Computed values

With the Bethe-Salpeter equation for an X-ray absorption spectrum (on r²SCAN's bands), we obtain for beta-SO3 (P21/c) (element: S) a Bethe–Salpeter S 1s photoabsorption cross section at the lowest-energy peak of 0.73 Mb.

With the Bethe-Salpeter equation for an X-ray absorption spectrum (on r²SCAN's bands), we obtain for SiSF$_8$ (#160) a Bethe–Salpeter S 1s photoabsorption cross section at the lowest-energy peak of 1.45 Mb.

Calculations on trifluorosulfonium tetrafluoroborate ((SF$_3$)(BF$_4$)) (#11) with the Bethe-Salpeter equation for an X-ray absorption spectrum (on r²SCAN's bands) yield a Bethe–Salpeter S 1s photoabsorption cross section at the lowest-energy peak of 1.44 Mb.